DFT results

r2SCAN+rVV10 gives wurtzite AlN with B on 8.33% of the cation sites (stress-free, one quasi-random Al44B4N48 cell) a mean Born effective charge of Al (perpendicular to c) of 2.53 e, a mean Born effective charge of Al (along c) of 2.70 e, a mean Born effective charge of B (perpendicular to c) of 2.35 e, a mean Born effective charge of B (along c) of 2.35 e, a mean Born effective charge of N (perpendicular to c) of -2.52 e and a mean Born effective charge of N (along c) of -2.67 e.